DFT results

Compound  System  Theory  Remark  Result
amorphous InGaZnO4  O atom (bonded to 2 Ga and 1 Zn; to 3 Ga and 1 Zn without the defect; 2.66 Å from the defect) at an O vacancy holding one H (charge -1; as H on metal; the missing O was bonded to 1 In, 2 Ga and 1 Zn; nearest metals Zn at 1.9 Å, Ga at 1.9 Å, In at 2.5 Å, Ga at 2.9 Å and Ga at 3.1 Å)  HSE06 on r2SCAN geometries  such values missed their lab check; a learned potential made the glass; it may ionize in a larger cell; metals trap two of the electrons, and in HSE06 such forms are almost never as stable as charge +1; includes a lasting rearrangement of the glass  quadrupole coupling C_Q of ¹⁷O 4.38 MHz
amorphous Ga2O3  O atom (neighbours Ga at 1.85 Å (which has 4 O), Ga at 1.94 Å (5 O), Ga at 2.05 Å (5 O); 2.5 Å from the defect) at an O vacancy (charge +2; the missing O was bonded to 3 Ga; nearest metals Ga at 2.2 Å, Ga at 2.5 Å, Ga at 2.5 Å, Ga at 3.0 Å and Ga at 3.6 Å)  r2SCAN with a full core hole  such values missed their lab check; a learned potential made the glass  shift of the onset of the O K-edge absorption (relative to the same atom without the defect) -0.72 eV; shift of the centroid of the O K-edge absorption (relative to the same atom without the defect) -0.40 eV
amorphous In-Ga-Zn-O (In:Ga:Zn = 2:3:1)  Zn atom (bonded to 5 O; 2.48 Å from the defect) at interstitial H (charge -1; as a hydroxyl; nearest metals Ga at 2.3 Å, Zn at 2.5 Å, In at 2.6 Å, Ga at 3.1 Å and In at 3.1 Å)  r2SCAN meta-GGA  not checked against measurements; a learned potential made the glass; metals trap two of the electrons, and in HSE06 such forms are almost never as stable as charge +1; includes a lasting rearrangement of the glass; without the cell's charged background, about 0.2 eV higher per unit of positive charge; with the core hole its sign may differ  initial-state Zn 1s binding-energy shift (relative to its element's mean in the defect-free film) 0.14 eV; initial-state Zn 1s binding-energy shift (relative to the same atom without the defect) -0.37 eV
Hf(HI)NI₃* formation from Hf(NH)I₄* on Hf/N-terminated HfN(100)  -  rev-vdW-DF2  this method puts whole depositions too far uphill  reaction energy (each species adsorbed separately) 1.98 eV
Ga-site vacancy close to the interface of SiO₂ on the polar Al₀.₂₅Ga₀.₇₅N faces  at 5.8 Å into Al₀.₂₅Ga₀.₇₅N off interface 1, the Al₀.₂₅Ga₀.₇₅N (0001) metal-polar face bordering SiO₂, with bonds to 4 N  r2SCAN meta-GGA  one site in one model; the same calculation in HSE06 missed its lab check  transition level above valence band of Al0.25Ga0.75N (0/-1) 1.05 eV
amorphous In-Ga-Zn-O (In:Ga:Zn = 1:1:4)  metal with a share of the trapped electrons at interstitial H (charge -1; with two electrons trapped on metals)  HSE06 ΔSCF on r2SCAN geometries  not checked against measurements; a learned potential made the glass; some sites may ionize in a larger cell; some sites aren't minima in HSE06; some sites include a lasting rearrangement of the glass; most sites are probably less stable than at charge +1  scatter (1σ) of the core-level In 3d binding-energy shift (over 26 sites where that is In) 0.28 eV
Ga-Zn-O in the amorphous phase (Ga:Zn at. ratio 1:1)  O atom (bonded to 1 Ga and 2 Zn; 3.65 Å from the defect) at interstitial H (charge -1; as a hydroxyl; nearest metals Zn at 2.5 Å, Ga at 2.6 Å, Ga at 2.6 Å, Zn at 2.7 Å and Zn at 2.9 Å)  LAK on r2SCAN geometries  such values missed their lab check; a learned potential made the glass; metals trap two of the electrons  quadrupole coupling C_Q of ¹⁷O 4.97 MHz
zinc on the hafnium site near the interface of a-HfO₂ on a-InGaZn₄O₇  z = 2.5 Å into a-HfO₂ (z = 0 at interface 1), bonding neighbors: 7 O  HSE06 hybrid DFT  one site in one model; involves a charge at which the stack's own anions bond to each other; not converged with the cell's size; this method missed its lab check  transition level above valence band of amorphous InGaZn4O7 (+2/-2) 1.75 eV; transition level below conduction band of amorphous InGaZn4O7 (+2/-2) 0.73 eV; transition level above valence band of amorphous HfO2 (+2/-2) 1.52 eV; transition level below conduction band of amorphous HfO2 (+2/-2) 4.03 eV
bare Ti(0001) surface  ordered monolayer of the amine C8H19N (R-NH2 → RNH2*, R = octyl)  r2SCAN+rVV10 on rev-vdW-DF2 geometries  not checked against measurements; r2SCAN+rVV10's magnetism here may be an artefact; a small difference, which magnifies errors; at one density or more, without spin, though the layer may be magnetic  reaction energy per added molecule (on going from 3.85 to 4.49 per nm², negative if favourable) -1.5 eV; reaction energy per added molecule (on going from 4.49 to 5.39 per nm², negative if favourable) -0.7 eV
reaction Rh(acac)(cod)* + O* → Rh(CH3C(O)CHC(CH2)O)(cod)* + OH* on Rh(111) precovered with 7.6 O per nm²  1.57 nm² cell, acac: acetylacetonate, cod: 1,5-cyclooctadiene  harmonic transition-state theory on RPBE//rev-vdW-DF2  the layer rearranges into a higher form than its reference, and a lower one may exist; the layer has a lower arrangement that the search missed; the search may have missed a lower arrangement of the layer; may be too fast, as any rise to the separated fragments isn't counted  log10 of the forward rate constant in s⁻¹ (200 °C, per site at unit coverages) -5.1; log10 of the forward rate constant in s⁻¹ (300 °C, per site at unit coverages) -2.0; log10 of the forward rate constant in s⁻¹ (400 °C, per site at unit coverages) 0.1
amorphous In-Ga-Zn-O (In:Ga:Zn = 4:1:1)  Zn atom (bonded to 3 O; to 4 O without the defect; 1.71 Å from the defect) at an O vacancy with one H 4.2 Å away (charge -1; as H on metal; the missing O was bonded to 1 In and 2 Ga; the metals nearest to the vacant site are Zn at 1.7 Å, In at 1.8 Å, In at 2.3 Å, In at 2.4 Å and Ga at 3.5 Å)  r2SCAN meta-GGA  such values missed their lab check; a learned potential made the glass; metals trap two of the electrons, and in HSE06 such forms are almost never as stable as charge +1  quadrupole coupling C_Q of ⁶⁷Zn -14.8 MHz; field-gradient asymmetry η 0.71
bare β-Si3N4(0001)  reaction H2O → OH* + H* (dissociative adsorption), A_cell = 1.50 nm²  HSE06-D3(BJ)//r2SCAN+rVV10  -  calculated gap of the thin slab with its surface states (before the step) 3.77 eV; highest occupied level of the slab (before the step, relative to vacuum) -6.76 eV; lowest unoccupied level of the slab (before the step, relative to vacuum) -2.99 eV
amorphous In2O3  In atom (neighbours O at 2.09, 2.13, 2.13, 2.16, 2.41 and 2.62 Å; nearest metal In at 3.06 Å; 2.49 Å from the defect) at an O vacancy (charge +2; the missing O was bonded to 4 In; nearest metals In at 2.3 Å, In at 2.5 Å, In at 2.5 Å, In at 2.7 Å and In at 3.7 Å)  LAK ΔSCF on r2SCAN geometries  not checked against measurements; a learned potential made the glass; without the cell's charged background, about 0.2 eV higher per unit of positive charge  core-level In 3d binding-energy shift (relative to its element's mean in the defect-free film) 0.43 eV
amorphous In-Ga-Zn-O (In:Ga:Zn = 1:3:2)  Zn atom (neighbours O at 1.94, 1.95 and 2.05 Å; H at 1.76 Å; nearest metal Zn at 2.62 Å; 1.76 Å from the defect) at an O vacancy holding two H (charge +2; as one H on metal and a hydroxyl; the missing O was bonded to 1 Ga and 3 Zn; nearest metals Zn at 1.8 Å, Zn at 1.9 Å, Ga at 2.2 Å, Zn at 2.9 Å and Ga at 3.3 Å)  r2SCAN meta-GGA  not checked against measurements; a learned potential made the glass; without the cell's charged background, about 0.2 eV higher per unit of positive charge; with the core hole its sign may differ  initial-state Zn 1s binding-energy shift (relative to its element's mean in the defect-free film) 0.67 eV; initial-state Zn 1s binding-energy shift (relative to the same atom without the defect) 0.65 eV
Pbcn GeO₂ (110) slab model (α-PbO₂ prototype, 2 cation layers, no substrate)  Miller indices referred to a 4.3 × 5.3 × 4.8 Å cell, clean surface  one-shot HSE06 on r2SCAN+rVV10 orbitals and geometries  this method missed its lab check; the k-mesh can miss a band edge  ionisation energy (from the bulk band edge, mean of both faces) 9.14 eV
bare (1̄11) surface of monoclinic ZrO₂  band of the antisymmetric C-H stretch of CH3 bonded to Si (6 modes per cell) at the reacting site after the step SiMe3(NMe2) → SiMe3* + NMe2*, 1.3 nm² per periodic cell  r2SCAN+rVV10  the product may have lower forms  mean length of the stretching bonds 1.095 Å; Cartesian force constant between the bond's two atoms (along the bond) 29.9 eV/Å²